First-principles data

| Formula | Space group | Theory | Compression modulus [GPa] |
|---|---|---|---|
| SnSiO4 | C222_1 | MACE-MPA-0 (machine-learned potential) | 19 |